First-principles data

Task: estimate the r²SCAN result for orthorhombic Ga3ScY (#63).
Answer: Ga–Ga nearest-neighbor distance 2.38 Å, minimum scandium–gallium bond distance d_min 2.83 Å and minimum yttrium–gallium bond distance d_min 3.12 Å